Simulation summary

When Sr₂PdAu₃Al₄ (P4̄m2) is calculated with DFT (r2SCAN), the electrons per atom (filled shells, Pd 4d) is 9.4, the band centre from the Fermi level (filled shells, Pd 4d) is -3.40 eV, the electrons per atom (filled shells, Au 5d) is 9.6, the band centre from the Fermi level (filled shells, Au 5d) is -5.43 eV, the electrons per atom (filled shells, Al 3p) is 2.4 and the band centre from the Fermi level (filled shells, Al 3p) is -2.93 eV.
We ran r2SCAN+U on BaCu(CO3)2 (P-1) and found that its electrons per atom (filled shells, Ba 5p) is 6.0, its band centre from the valence band top (filled shells, Ba 5p) is -10.59 eV, its electrons per atom (filled shells, Cu 3d) is 9.2, its band centre from the valence band top (filled shells, Cu 3d) is -3.36 eV, its electrons per atom (filled shells, C 2p) is 1.4 and its band centre from the valence band top (filled shells, C 2p) is -6.08 eV.
We ran r2SCAN+U on CaBi₂NiO₆ (P2₁/c) and found that its electrons per atom (filled shells, Bi 6s) is 1.7, its band centre from the valence band top (filled shells, Bi 6s) is -8.50 eV, its electrons per atom (filled shells, Bi 6p) is 1.4, its band centre from the valence band top (filled shells, Bi 6p) is -3.53 eV, its electrons per atom (filled shells, Ni 3d) is 7.9 and its band centre from the valence band top (filled shells, Ni 3d) is -4.04 eV.
When Li₂RhIn (F4̄3m) is calculated with DFT (r2SCAN), the electrons per atom (filled shells, Rh 4d) is 8.7, the band centre from the Fermi level (filled shells, Rh 4d) is -1.88 eV, the electrons per atom (filled shells, In 5s) is 1.3, the band centre from the Fermi level (filled shells, In 5s) is -5.93 eV, the electrons per atom (filled shells, In 5p) is 2.4 and the band centre from the Fermi level (filled shells, In 5p) is -2.43 eV.
We ran DFT (r2SCAN) on La₂Ni₃IrGe₄ (P4mm) and found that its electrons per atom (filled shells, Ir 5d) is 8.1, its band centre from the Fermi level (filled shells, Ir 5d) is -2.88 eV, its electrons per atom (filled shells, Ge 4s) is 1.4, its band centre from the Fermi level (filled shells, Ge 4s) is -8.98 eV, its electrons per atom (filled shells, Ge 4p) is 2.9 and its band centre from the Fermi level (filled shells, Ge 4p) is -3.35 eV.
We ran DFT (r2SCAN) on Y₂Sc₆Zr (P6/mmm) and found that its electrons per atom (filled shells, Y 4d) is 2.3, its band centre from the Fermi level (filled shells, Y 4d) is -1.06 eV, its electrons per atom (filled shells, Sc 3d) is 1.8, its band centre from the Fermi level (filled shells, Sc 3d) is -0.83 eV, its electrons per atom (filled shells, Zr 4d) is 3.1 and its band centre from the Fermi level (filled shells, Zr 4d) is -0.98 eV.
When Ba₄Au₂In (Cmmm) is calculated with DFT (r2SCAN), the electrons per atom (filled shells, Ba 5p) is 6.0, the band centre from the Fermi level (filled shells, Ba 5p) is -14.39 eV, the electrons per atom (filled shells, Au 5d) is 9.9, the band centre from the Fermi level (filled shells, Au 5d) is -4.38 eV, the electrons per atom (filled shells, In 5s) is 1.7 and the band centre from the Fermi level (filled shells, In 5s) is -5.03 eV.
We ran DFT (r2SCAN) on WPd₁₂Sn₃ (P4/mmm) and found that its electrons per atom (filled shells, W 5d) is 4.7, its band centre from the Fermi level (filled shells, W 5d) is -3.48 eV, its electrons per atom (filled shells, Pd 4d) is 9.3, its band centre from the Fermi level (filled shells, Pd 4d) is -3.35 eV, its electrons per atom (filled shells, Sn 5s) is 1.4 and its band centre from the Fermi level (filled shells, Sn 5s) is -8.03 eV.
We ran DFT (r2SCAN) on Ba₃CaPd (Pm3̄m) and found that its electrons per atom (filled shells, Ba 5p) is 6.0, its band centre from the Fermi level (filled shells, Ba 5p) is -14.36 eV, its electrons per atom (filled shells, Pd 4d) is 9.7 and its band centre from the Fermi level (filled shells, Pd 4d) is -2.99 eV.
We ran DFT (r2SCAN) on Au₃InGa₂ (P2₁/m) and found that its electrons per atom (filled shells, Ga 4s) is 1.4, its band centre from the Fermi level (filled shells, Ga 4s) is -6.38 eV, its electrons per atom (filled shells, Ga 4p) is 2.2 and its band centre from the Fermi level (filled shells, Ga 4p) is -3.88 eV.
We ran DFT (r2SCAN) on BaSrMgSi₂O₇ (P2₁) and found that its electrons per atom (filled shells, Ba 5p) is 5.9, its band centre from the valence band top (filled shells, Ba 5p) is -9.87 eV, its electrons per atom (filled shells, Si 3p) is 0.9, its band centre from the valence band top (filled shells, Si 3p) is -3.39 eV, its electrons per atom (filled shells, O 2p) is 5.3 and its band centre from the valence band top (filled shells, O 2p) is -1.85 eV.
We ran DFT (r2SCAN) on Sc₂GeN (R3̄m) and found that its electrons per atom (filled shells, Sc 3d) is 1.7, its band centre from the Fermi level (filled shells, Sc 3d) is -2.87 eV, its electrons per atom (filled shells, Ge 4s) is 1.5, its band centre from the Fermi level (filled shells, Ge 4s) is -8.52 eV, its electrons per atom (filled shells, Ge 4p) is 3.0 and its band centre from the Fermi level (filled shells, Ge 4p) is -2.63 eV.